DFT results

When hexagonal Hf3Ge2 (P63/mmc, #194) is calculated with PBE (remark: doubtful: the cell is unstable against strain in DFT), the elastic stiffness coefficient c11 is 100.1 GPa, the elastic stiffness coefficient c12 is 45.20 GPa, the elastic stiffness coefficient c13 is 67.17 GPa, the elastic stiffness coefficient c33 is 161.3 GPa and the elastic stiffness coefficient c44 is -115.2 GPa.

We ran vdW-DF2 on tetragonal LiBiO2 (P4mm, #99) (remark: doubtful: the cell is unstable against strain in DFT) and found that its elastic stiffness coefficient c11 is 87.92 GPa, its elastic stiffness coefficient c12 is 104.7 GPa, its elastic stiffness coefficient c13 is 6.58 GPa, its elastic stiffness coefficient c33 is 39.15 GPa and its elastic stiffness coefficient c44 is 3.08 GPa.

When cubic Zr5SiN8 (F-43m, #216) is calculated with PBE (remark: doubtful), the elastic stiffness coefficient c11 is 335.0 GPa, the elastic stiffness coefficient c12 is 146.8 GPa, the Poisson's ratio (Voigt–Reuss–Hill average) is 0.332 and the longitudinal sound speed in the polycrystalline material is 7.564 km s⁻¹.

We ran PET-OMat-S (machine-learned potential) on cubic Ta (Fm-3m, #225) (remark: doubtful: the cell is unstable against strain in DFT) and found that its elastic stiffness coefficient c11 is 46.33 GPa, its elastic stiffness coefficient c12 is 212.9 GPa and its elastic stiffness coefficient c44 is 25.04 GPa.

When cubic Nb (Fm-3m, #225) is calculated with PBEsol (remark: doubtful: the cell is unstable against strain in DFT), the elastic stiffness coefficient c11 is -25.38 GPa, the elastic stiffness coefficient c12 is 276.7 GPa and the elastic stiffness coefficient c44 is -66.77 GPa.

We ran MACE-MPA-0 (machine-learned potential) on Cu2MgHfO4 (P-3m1) and found that its elastic stiffness coefficient c11 is 195.0 GPa, its elastic stiffness coefficient c12 is 85.02 GPa, its elastic stiffness coefficient c13 is 106.2 GPa, its elastic stiffness coefficient c33 is 267.2 GPa and its elastic stiffness coefficient c44 is -7.69 GPa.

We ran PBEsol on hexagonal Sn2N2S (P63/mmc, #194) (remark: doubtful: the cell is unstable against strain in DFT) and found that its elastic stiffness coefficient c11 is 156.3 GPa, its elastic stiffness coefficient c12 is 166.6 GPa, its elastic stiffness coefficient c13 is 91.70 GPa, its elastic stiffness coefficient c33 is 207.3 GPa and its elastic stiffness coefficient c44 is -36.49 GPa.

We ran SevenNet-0 (machine-learned potential) on tetragonal TbY2O4Cl (P4/mmm, #123) and found that its elastic stiffness coefficient c11 is 161.6 GPa, its elastic stiffness coefficient c12 is 64.14 GPa, its elastic stiffness coefficient c13 is 19.83 GPa, its elastic stiffness coefficient c33 is 94.81 GPa and its elastic stiffness coefficient c44 is -25.76 GPa.